First-principles data

crystal & system & functional & remark & vertical defect level above the valence band edge of amorphous InGaZnO$_{4}$, charge state +5 to +4 [eV] & structural relaxation energy after vertical charging, q = +5 to q = +4 [eV] & configuration-coordinate difference ΔQ between the +5 and +4 charge states [amu^½ Å] \\
\hline
substitutional N on an O site near the amorphous SiO$_{2}$/amorphous InGaZnO$_{4}$ interface & at a depth of 5.5 Å in amorphous SiO$_{2}$ from interface 1, 2-fold coordinated by Si & DFT-HSE06 & one site in one model; a metastable level; includes a wider rearrangement of the stack; not converged with the cell's size; an unsure charge correction; this method missed its lab check; includes rebonding & 1.84 & 1.45 & 7.1 \\